GaVO4 in P2/c
functional: hybrid DFT (HSE06)
E_onset (α = 10 μm⁻¹): 3.301 eV
reflectivity at 589 nm: 21.26 %
index of refraction at 589 nm: 2.711
k at 589 nm: 0.000
index of refraction at 193 nm: 2.141
k at 193 nm: 1.279

Cu2CoI4 in Fmm2, +2.25% (001) biaxial strain, out-of-plane dimension fixed
functional: DFT (r2SCAN)
E_onset (α = 10 μm⁻¹): 1.288 eV
reflectivity at 589 nm: 14.24 %
index of refraction at 589 nm: 2.012
k at 589 nm: 0.559
index of refraction at 193 nm: 2.551
k at 193 nm: 1.071

NaHSe in Cc
functional: DFT (r2SCAN)
remark: doubtful: it relaxed to a cell whose proportions differ from the given one's by over 8%
E_onset (α = 10 μm⁻¹): 4.825 eV
reflectivity at 589 nm: 7.877 %
index of refraction at 589 nm: 1.780
k at 589 nm: 0.000
index of refraction at 193 nm: 2.070
k at 193 nm: 1.004

YbZnSbF in P4/nmm
functional: DFT (PBEsol)
E_onset (α = 10 μm⁻¹): 2.217 eV
reflectivity at 589 nm: 40.12 %
index of refraction at 589 nm: 4.436
k at 589 nm: 0.287
index of refraction at 193 nm: 0.658
k at 193 nm: 1.832